First-principles data

Formula & Space group & System & Theory & Result \\
\hline
Ti4TaC5 & I4/m, #87 & constrained to the Zr4TaC5 lattice & DFT-r2SCAN & c33 197.6 GPa; c44 161.0 GPa; νH 0.121; speed of sound (longitudinal, polycrystalline) 6.728 km s⁻¹; transverse elastic wave velocity in the polycrystal 4.419 km s⁻¹; Debye temperature (elastic) 619.2 K \\
TiPt4SSe9 & P3m1, #156 & - & DFT (LDA) & calculated E_gap 0.0 eV \\